Formula & Space group & Functional & Result \\
\hline
Mo$_3$SnN & Pm$\bar{3}$m & r²SCAN & mean Bader basin volume V$_{Bader}$ of Mo 14.9 Å³; mean Bader basin volume V$_{Bader}$ of Sn 19.3 Å³; mean Bader basin volume V$_{Bader}$ of N 8.3 Å³ \\
C$_3$H$_{12}$N$_{12}$O$_3$ & P$\bar{1}$ & r2SCAN+rVV10 & mean Bader basin volume V$_{Bader}$ of C 6.4 Å³; mean Bader basin volume V$_{Bader}$ of H 3.7 Å³; mean Bader basin volume V$_{Bader}$ of O 14.5 Å³; mean Bader basin volume V$_{Bader}$ of N 12.3 Å³ \\
Sc$_3$Te & Cmcm & r²SCAN & mean Bader basin volume V$_{Bader}$ of Sc 19.3 Å³; mean Bader basin volume V$_{Bader}$ of Te 37.1 Å³ \\
GdGa$_6$ & P4/nbm & r²SCAN & mean Bader basin volume V$_{Bader}$ of Gd 18.9 Å³; mean Bader basin volume V$_{Bader}$ of Ga 19.1 Å³ \\
Cs$_3$Rb(O$_2$)$_4$ & I$\bar{4}$2m & r2SCAN+rVV10 & mean Bader basin volume V$_{Bader}$ of Cs 36.8 Å³; mean Bader basin volume V$_{Bader}$ of Rb 28.1 Å³; mean Bader basin volume V$_{Bader}$ of O 17.2 Å³ \\
Ti$_2$AuAl$_3$ & P6$_3$/mmc & r²SCAN & mean Bader basin volume V$_{Bader}$ of Ti 13.0 Å³; mean Bader basin volume V$_{Bader}$ of Au 31.3 Å³; mean Bader basin volume V$_{Bader}$ of Al 13.0 Å³ \\
NaNdP$_2$S$_6$ & P$\bar{1}$ & r²SCAN & mean Bader basin volume V$_{Bader}$ of Na 10.5 Å³; mean Bader basin volume V$_{Bader}$ of Nd 19.0 Å³; mean Bader basin volume V$_{Bader}$ of P 10.7 Å³; mean Bader basin volume V$_{Bader}$ of S 30.9 Å³ \\
Mg2RuSi2 & C2/m & r²SCAN & mean Bader basin volume V$_{Bader}$ of Mg 6.4 Å³; mean Bader basin volume V$_{Bader}$ of Ru 24.7 Å³; mean Bader basin volume V$_{Bader}$ of Si 23.3 Å³ \\
Sr$_4$ZnSn$_8$ & Pmm2 & r²SCAN & mean Bader basin volume V$_{Bader}$ of Sr 21.1 Å³; mean Bader basin volume V$_{Bader}$ of Zn 20.3 Å³; mean Bader basin volume V$_{Bader}$ of Sn 37.7 Å³ \\
CaAl & Cmcm & r²SCAN & mean Bader basin volume V$_{Bader}$ of Ca 16.3 Å³; mean Bader basin volume V$_{Bader}$ of Al 35.2 Å³ \\
MgHfN$_2$ & R$\bar{3}$m & r²SCAN & mean Bader basin volume V$_{Bader}$ of Mg 4.9 Å³; mean Bader basin volume V$_{Bader}$ of Hf 10.2 Å³; mean Bader basin volume V$_{Bader}$ of N 14.9 Å³ \\
VCoIr$_2$ & P4/mmm & r²SCAN & mean Bader basin volume V$_{Bader}$ of V 8.5 Å³; mean Bader basin volume V$_{Bader}$ of Co 10.2 Å³; mean Bader basin volume V$_{Bader}$ of Ir 16.6 Å³ \\
BaV2As2 & I4/mmm & r²SCAN & mean Bader basin volume V$_{Bader}$ of Ba 26.5 Å³; mean Bader basin volume V$_{Bader}$ of V 13.1 Å³; mean Bader basin volume V$_{Bader}$ of As 29.3 Å³ \\
Nb5W2 & I4/mmm & r²SCAN & mean Bader basin volume V$_{Bader}$ of Nb 16.9 Å³; mean Bader basin volume V$_{Bader}$ of W 18.2 Å³ \\
Zn$_2$SnSb$_3$ & Cc & r2SCAN+rVV10 & mean Bader basin volume V$_{Bader}$ of Zn 19.0 Å³; mean Bader basin volume V$_{Bader}$ of Sn 29.9 Å³; mean Bader basin volume V$_{Bader}$ of Sb 36.5 Å³ \\
BaMgInAl2 & Imm2 & r²SCAN & mean Bader basin volume V$_{Bader}$ of Ba 28.5 Å³; mean Bader basin volume V$_{Bader}$ of Mg 8.7 Å³; mean Bader basin volume V$_{Bader}$ of In 39.0 Å³; mean Bader basin volume V$_{Bader}$ of Al 28.2 Å³ \\
Pd$_4$Au$_3$Bi & I4/mmm & r²SCAN & mean Bader basin volume V$_{Bader}$ of Pd 15.9 Å³; mean Bader basin volume V$_{Bader}$ of Au 18.3 Å³; mean Bader basin volume V$_{Bader}$ of Bi 18.7 Å³ \\
Ni$_5$GaTe$_2$ & I4/mmm & r2SCAN+rVV10 & mean Bader basin volume V$_{Bader}$ of Ni 11.7 Å³; mean Bader basin volume V$_{Bader}$ of Ga 11.1 Å³; mean Bader basin volume V$_{Bader}$ of Te 29.8 Å³ \\
Co$_3$SnTe$_5$ & P2/m & r²SCAN & mean Bader basin volume V$_{Bader}$ of Co 12.9 Å³; mean Bader basin volume V$_{Bader}$ of Sn 22.7 Å³; mean Bader basin volume V$_{Bader}$ of Te 26.5 Å³ \\
Ca$_2$PtIn$_6$ & P$\bar{3}$m1 & r²SCAN & mean Bader basin volume V$_{Bader}$ of Ca 15.7 Å³; mean Bader basin volume V$_{Bader}$ of Pt 28.1 Å³; mean Bader basin volume V$_{Bader}$ of In 27.3 Å³ \\
Mn$_3$Pd$_4$Cu & Fmmm & r²SCAN & mean Bader basin volume V$_{Bader}$ of Mn 11.2 Å³; mean Bader basin volume V$_{Bader}$ of Pd 17.4 Å³; mean Bader basin volume V$_{Bader}$ of Cu 12.0 Å³ \\
Sn2TeSe & Pmc21 & r2SCAN+rVV10 & mean Bader basin volume V$_{Bader}$ of Sn 25.7 Å³; mean Bader basin volume V$_{Bader}$ of Te 36.3 Å³; mean Bader basin volume V$_{Bader}$ of Se 31.7 Å³ \\
C$_{22}$H$_{30}$Cl$_4$N$_8$Pd & P$\bar{1}$ & r2SCAN+rVV10 & mean Bader basin volume V$_{Bader}$ of Pd 18.2 Å³; mean Bader basin volume V$_{Bader}$ of C 9.1 Å³; mean Bader basin volume V$_{Bader}$ of N 16.4 Å³; mean Bader basin volume V$_{Bader}$ of H 5.8 Å³; mean Bader basin volume V$_{Bader}$ of Cl 30.5 Å³ \\
Sr$_2$IrC & Immm & r2SCAN+rVV10 & mean Bader basin volume V$_{Bader}$ of Sr 33.3 Å³; mean Bader basin volume V$_{Bader}$ of Ir 36.6 Å³; mean Bader basin volume V$_{Bader}$ of C 13.8 Å³ \\